| crystal | case | theory | average effective coordination number of Ti | average bond distance of Ti to its bonded neighbors [Å] | average effective coordination number of Hf | average bond distance of Hf to its bonded neighbors [Å] | average effective coordination number of O | average bond distance of O to its bonded neighbors [Å] |
|---|---|---|---|---|---|---|---|---|
| Ti-substituted Pca2₁ HfO2, 6.25% of cation sites | clamped to the polar phase's (001) plane at 0% biaxial strain, in its own lowest orientation, one quasi-random Hf30Ti2O64 cell | r2SCAN+rVV10 | 6.0 | 2.021 | 6.8 | 2.129 | 3.4 | 2.120 |